Compound, Symmetry, Theory, Result
NdMn₂Si₂(1 0 4) surface, I4/mmm, r²SCAN, surface energy γ 1.39 J/m2
HfRuTaO7, Cc, r2SCAN+rVV10, maximum on-site magnetic moment 1.14 μB; magnetisation μ0M 0.00 T; FM stabilisation energy against the most favourable competing order -254.3 meV per magnetic atom
ZnFeInO₄, Cm, r2SCAN+U, calculated energy gap 2.09 eV
Sc₂SnO₅, P2₁/c, r2SCAN+rVV10, E_form -3.14 eV/atom
Cu₂FeGaTe₄, P4̄m2, HSE, calculated energy gap 0.96 eV
SrCuScTe3, Cmcm, r2SCAN+rVV10, magnetic moment 0.00 μB per atom
Li₅SbTe, I4₁md, "a learned potential, on a structure that the potential relaxed and DFT didn't", "volume after relaxation with a machine-learning interatomic potential instead of DFT 19.54 Å³/atom; energy of formation ΔEf from a machine-learned interatomic potential at the geometry optimized with that potential rather than DFT -0.920 eV/atom; energy relative to competing phases from a machine-learning potential, on a geometry optimized with the potential but not with DFT 23 meV atom⁻¹"
LiPt₂Al(0 1 0) surface, P2₁, r²SCAN, surface energy γ 1.42 J/m2